Crystal	Space group	Case	Method	Remark	Result
rutile TiO2	P42/mnm	Os on Ti's site, charge +3, spin 1/2, about D2h symmetry, nucleus: Os with 6 O at 1.84 to 1.88 Å, part of the defect and with the most spin	HSE06	transition-metal guests' couplings missed their lab check; much of the isotropic part may be the PAW potential's error; the PAW potential made test molecules' isotropic parts too large; the orbital term is left out, and may be large; the isotropic part lacks core polarization; in a test radical the isotropic part was over 25% off the all-electron value	¹⁸⁹Os isotropic hyperfine coupling constant -321 MHz
migration of the O atom deeper into Pt at its (111) surface	-	weakest-bound O_ads of 5 per cell (10.6 atoms nm⁻²), starting in the first 2.15 Å below the surface and ending 2.15–4.3 Å below it, both at minimum-energy sites, coadsorbates staying on the surface	r2SCAN+rVV10 + harmonic transition-state theory on rescaled rev-vdW-DF2 geometries and vibrations	not checked against measurements; the layer reconstructs the surface, and other reconstructions may be lower; the saddle leads to a state with a displaced host atom	log10 k (k in s⁻¹) at 200 °C 2.7; log10 k (k in s⁻¹) at 300 °C 4.5; log10 k (k in s⁻¹) at 400 °C 5.8
intermediate in the aqueous oxidation of the Si-P bond of SiH2(OH)-PH2 (a cluster model of phosphorus-doped silicon) by H2O2 with HCl	-	3 further explicit waters, etchant at 1 mol/L, its parts already together, multistep oxidation; at this point: adduct	ωB97M-V/SMD//B3LYP-D4	-	WBI(Si–P_leaving) 0.94; IAO charge on the central Si atom 0.98 e; leaving-phosphorus IAO charge -0.14 e
indium zinc oxide (amorphous, 5 In per 1 Zn)	-	O atom (bonded to 4 In at 2.10 to 2.18 Å), defect-free quenched configuration #5	LAK on r2SCAN geometries	such values missed their lab check; a learned potential made the glass	¹⁷O NMR quadrupolar coupling parameter C_Q -2.15 MHz
β-Si3N4(0001) surface with 6.0 NH2/nm² and 6.0 NH/nm²	-	reaction N-H* + N-Si(SiCl3)Cl2* → (N)2Si(SiCl3)Cl* + HCl (later ligand exchange; following N-H* + Si2Cl6 → N-Si(SiCl3)Cl2* + HCl; the grafted Si is bonded to one NH of the surface; SiCl3 = trichlorosilyl), surface supercell of 1.50 nm²	r2SCAN+rVV10	this method missed its lab check on barriers; may be largely strain; other bonds change too; the path ends above the lowest product, and the step's own rise may be far lower; the saddle may be that of another motion	effective energy barrier including the desorption step (largest climb from any state to any later state) 1.87 eV
diffusion of the interstitial C along the Σ7 (321)[-111] symmetric tilt grain boundary in CsCl-type RuAl	-	-	r²SCAN	not checked against measurements	migration barrier along [-111] 1.64 eV; migration barrier along [1-45] 2.32 eV; lowest-direction migration energy relative to bulk -0.08 eV; migration barrier in the easiest direction minus the bulk's, plus the segregation energy -1.25 eV
product complex of the gas-phase protolysis Ni(EtCp)2 + HCl → Ni(EtCp)Cl + EtCpH	-	triplet; EtCpH: 1-ethylcyclopentadiene	ωB97M-V//ωB97X-D3(BJ)	not checked against measurements	ΔH(298 K) relative to separated reactants -37.4 kJ/mol
VSi2	No. 180	C40 structure, (0001)[-12-10] shear, all other stress components relaxed	r²SCAN	-	minimum eigenvalue of the acoustic tensor at 19.2% shear strain 40.6 GPa
MgO	Fm-3m	Ga on Mg's site next to Ti on Mg's site, charge -1, spin 1, about C2v symmetry, nucleus: O with 5 Mg at 2.03 to 2.11 Å and 1 Ti at 2.20 Å, 2.2 Å from the atom with the most spin, mean of 2 alike	r2SCAN on HSE06 geometries	-	nuclear quadrupole coupling constant of ¹⁷O -0.40 MHz; spin density integrated over the atom's Voronoi cell 0.062 electrons
added fluorine atom in amorphous W64B20N16	-	single supercell, highest saddle of the minimax percolating path, d(B) = 1.95 Å, d(W) = 2.01, 2.10 Å, ZPE-uncorrected	RPBE on rescaled r2SCAN geometries	not checked against measurements; a site's energy may be too low, if the glass itself settled; a most stable site has a host atom moved to another place, and a lower one may have been missed; one hop may have a higher saddle; for H in metallic glasses such barriers are mostly above the measured ones; a learned potential made the glass	E_a for diffusion 3.66 eV
a C vacancy near the interface of nitrided SiO2 on the polar faces of 4H-SiC	-	3.8 Å into the 4H-SiC from interface 1, the Si face, (0001), of 4H-SiC against nitrided SiO2, at a site bonded to 4 Si	HSE06	one site in one model; this method missed its lab check	a_iso (29Si, atom with the most spin, q = +1) -225.1 MHz
hydroxylated m-HfO2(-111) slab with 2.3 singly coordinated and 2.3 bridge-bonded OH groups per nm² of surface	-	F atom (bonded to Ta, and to Hf of the surface; F-Ta 2.19 Å, F-surface Hf 2.10 Å) of intact adsorbed TaF5, coverage = 0.76/nm2	PBEsol ΔSCF on r2SCAN+rVV10 geometries	not checked against measurements; partly dissociated, with a bond stretched by over 18%; a bond of the surface opens	F 1s chemical shift referenced to gas-phase TaF5, mean of 5 F bonded to Ta -3.05 eV
ordinary As-As bond with an additional hydrogen atom close to the interface between an Al2O3 overlayer and As-terminated GaAs(001)	-	1.0 Å inside the GaAs from interface 1, where its top As-terminated (001) surface meets Al2O3	HSE06	one site in one model; includes a wider rearrangement of the stack; this method missed its lab check	thermodynamic charge transition level ε(+1/-1) referenced to the GaAs valence band maximum 0.26 eV
Mg on Ga's site near the interface of amorphous HfO2 on amorphous InGa3Zn2O8	-	0.5 Å into the amorphous InGa3Zn2O8 from interface 2, at a site bonded to 4 O, Fermi level at the VBM of amorphous InGa3Zn2O8, against hcp Mg and α-Ga	r²SCAN	one site in one model; not checked against measurements	ΔH_f (q = +1) -0.83 eV; ΔH_f (q = 0) -0.16 eV; ΔH_f (q = -1) 0.08 eV
a-InGaZnO (In:Ga:Zn = 2:3:1)	-	O atom (bonded to 1 In and 3 Ga at 1.92 to 2.43 Å), defect-free quenched configuration #6	LAK on r2SCAN geometries	such values missed their lab check; a learned potential made the glass	¹⁷O NMR quadrupolar coupling parameter C_Q 2.63 MHz
reaction H2* → 2 H* on Ni-terminated δ-Ni2Si(100) (axes b < a < c) precovered with 5.7 Cl per nm²	-	A = 1.05 nm²	harmonic transition-state theory on rev-vdW-DF2	this method missed its lab check on clean surfaces' barriers; the barrier may be too high, as the path starts above the reactants' lowest state	200 °C forward rate constant, log10(k/s⁻¹) 9.0; 300 °C forward rate constant, log10(k/s⁻¹) 9.7; 400 °C forward rate constant, log10(k/s⁻¹) 10.2; log10(k_rev/s⁻¹) at 300 °C, per site at unit coverages 9.5; log10(reaction probability per collision from the gas) at 300 °C, site blocking by the layer ignored -0.8